Calculated properties

compound	space group	functional	volume per atom [Å3/atom]
VWN2	P63/mmc	PET-OMat-S (machine-learned potential)	9